First-principles data

formula & space group & functional & atomic volume [Å3/atom] \\
\hline
HfTiC₂ & P4/nmm, tetragonal & MACE-MPA-0 (machine-learned potential) & 12 \\